Computed values

Crystal & System & Method & Remark & Initial-state part of the Ga 2p3/2 shift (relative to the substrate's own line) [eV] \\
\hline
clean GaSb(110) slab & surface Ga atom (bonded to 3 Sb; 0.8 Å below the surface's top heavy atom; one of 6 alike) & r2SCAN ΔSCF on r2SCAN+rVV10 geometries & the substrate's Ga line converged slowly & 0.15 \\